With LDA, we obtain for monoclinic TlSeO₃F in P2₁/m a formation energy of -1.08 eV/atom.
Calculations on Fe2CoGe in P4/mmm (on the lattice of Fe2SiGe) with HSE06 yield a density of states within about 0.2 eV of the Fermi level of 0.270 states/eV per atom, a spin polarisation near the Fermi level of -34.21 % and a largest spin moment on one atom of 2.812 μB.